{"compound": "Ga7Pt2Sc", "space_group": "I4/mmm", "system": "ε_biax = +2.4% in the (110) plane", "method": "PBEsol", "cell volume per atom [Å³/atom]": 17}
{"compound": "WMnPb2O6", "space_group": "P2_1/c", "method": "LC-ωPBE", "remark": "not the ground state; doubtful", "cell volume per atom [Å³/atom]": 13}
{"compound": "Ga2Bi2Te3S3", "space_group": "Pm", "system": "cell parameters taken from Bi2In2Te3S3", "method": "sX-LDA", "computed electronic band gap [eV]": 0.4}
{"compound": "Ni6Co2FeMn", "space_group": "P2_1/m", "method": "HISS", "magnetic moment per atom [Bohr magnetons per atom]": 1.6}
{"compound": "AuAgRh2Ba4N2", "space_group": "P4/mmm", "system": "P4/mmm ordering, 100% unlike pairs", "method": "PBEsol", "cell volume per atom [Å³/atom]": 24}
{"compound": "NiAg6", "space_group": "I4/mmm", "method": "PBEsol", "remark": "doubtful: the average over energy may be far from the value at the Fermi level itself, and can even change the other way", "density of states within about 0.2 eV of the Fermi energy [states/eV per atom]": 0.440}
{"compound": "hcp Ru", "space_group": "P6_3/mmc", "system": "ε_biax = +1.6% in the (0001) plane", "method": "LDA", "density of states within about 0.2 eV of the Fermi energy [states/eV per atom]": 0.774, "mean Fermi speed [10⁵ m/s]": 6.982, "strain energy per atom [meV/atom]": 14.64, "mean biaxial stress (tension positive) [GPa]": 10.88}
{"compound": "Ru2YGeP", "space_group": "I4mm", "method": "MACE-MPA-0 (machine-learned potential)", "remark": "without LO-TO splitting", "highest-frequency Γ mode without LO–TO splitting [1/cm]": 312}
{"compound": "MnLa2O4", "space_group": "Cmce", "system": "cell parameters taken from La2CuO4", "method": "PBEsol", "density of states within about 0.4 eV of the Fermi energy [states/eV per atom]": 0.296, "spin polarization around the Fermi energy [%]": -54.74, "highest spin moment of any atom [μ_B]": 3.215}
{"compound": "ZnPd2CoSc4", "space_group": "R-3m", "method": "HSE06", "computed electronic band gap [eV]": 0.0}
{"compound": "ReRb2CsO4", "space_group": "I-42m", "method": "PBEsol", "cell volume per atom [Å³/atom]": 21}
{"compound": "Lu2SiSe", "space_group": "R-3m", "method": "r2SCAN+D3(BJ)-ATM", "cell volume per atom [Å³/atom]": 23}